We ran r2SCAN on L10 ZnPt and found that its shear modulus is 71.9 GPa, its Young's modulus is 192 GPa, its Poisson ratio is 0.34, its density is 15.3 g/cm³, its hydrostatic bulk modulus is 198 GPa and its universal anisotropy index is 0.70.
When the Zr-Sn-Bi compound ZrSnBi in P4/nmm is calculated with r²SCAN+rVV10, the shear modulus is 57.3 GPa, the Young's modulus is 142 GPa, the Poisson ratio is 0.24, the density is 9.37 g/cm³, the hydrostatic bulk modulus is 89.7 GPa and the universal anisotropy index is 0.37.
We ran r2SCAN on RuRhGaSi (ruthenium rhodium gallium silicide) in F4̄3m and found that its shear modulus is 82.4 GPa, its Young's modulus is 222 GPa, its Poisson ratio is 0.35, its density is 9.66 g/cm³, its hydrostatic bulk modulus is 242 GPa and its universal anisotropy index is 0.65.
When the Yb-Os-Al compound YbOs₂Al₁₀ in Cmcm is calculated with r2SCAN, the shear modulus is 77.7 GPa, the Young's modulus is 194 GPa, the Poisson ratio is 0.24, the density is 6.52 g/cm³, the hydrostatic bulk modulus is 126 GPa and the universal anisotropy index is 0.15.
We ran r2SCAN on the Y-Ru-Sn compound Y₃RuSn₃ in C2/m and found that its shear modulus is 36.4 GPa, its Young's modulus is 94.9 GPa, its Poisson ratio is 0.30, its density is 6.84 g/cm³, its hydrostatic bulk modulus is 81.1 GPa and its universal anisotropy index is 0.44.
We ran r2SCAN on BaSr2PdO5 in Immm and found that its shear modulus is 60.2 GPa, its Young's modulus is 153 GPa, its Poisson ratio is 0.27, its density is 6.03 g/cm³, its hydrostatic bulk modulus is 111 GPa and its universal anisotropy index is 0.88.
When Ti3CN2 in Immm is calculated with r2SCAN, the shear modulus is 207 GPa, the Young's modulus is 501 GPa, the Poisson ratio is 0.21, the density is 5.25 g/cm³, the hydrostatic bulk modulus is 286 GPa and the universal anisotropy index is 0.01.
We ran r2SCAN on the Tb-Fe-Ga compound TbFe₆Ga₆ in Immm and found that its shear modulus is 71.8 GPa, its Young's modulus is 181 GPa, its Poisson ratio is 0.26, its density is 8.19 g/cm³, its hydrostatic bulk modulus is 125 GPa and its universal anisotropy index is 0.35.
When Ga₃PtScY₂Ge₂ in Amm2 is calculated with r2SCAN, the shear modulus is 38.3 GPa, the Young's modulus is 101 GPa, the Poisson ratio is 0.32, the density is 7.46 g/cm³, the hydrostatic bulk modulus is 91.7 GPa and the universal anisotropy index is 2.5.
We ran r2SCAN on the Ca-La-Ni compound CaLa₂Ni₉ in R3m and found that its shear modulus is 47.2 GPa, its Young's modulus is 125 GPa, its Poisson ratio is 0.33, its density is 7.93 g/cm³, its hydrostatic bulk modulus is 121 GPa and its universal anisotropy index is 0.25.
When Ni₁₅Al₄Si (nickel aluminum silicide) in P4/mmm is calculated with r2SCAN, the shear modulus is 103 GPa, the Young's modulus is 266 GPa, the Poisson ratio is 0.29, the density is 7.78 g/cm³, the hydrostatic bulk modulus is 209 GPa and the universal anisotropy index is 1.2.
When the Ca-In compound CaIn in Pm3̄m is calculated with r2SCAN, the shear modulus is 20.5 GPa, the Young's modulus is 52.1 GPa, the Poisson ratio is 0.27, the density is 4.55 g/cm³, the hydrostatic bulk modulus is 38.0 GPa and the universal anisotropy index is 4.6.